Computed values

At the TASK level, C substituting for Si close to the interface between SiO$_2$ and 4H-SiC(1-100) (0.3 Å into 4H-SiC from interface 2, site bonded to 3 C + 1 O) (remark: one site in one model; includes a wider rearrangement of the stack; the same calculation in HSE06 missed its lab check) shows a transition level above valence band of 4H-SiC (+2/0) of 0.31 eV.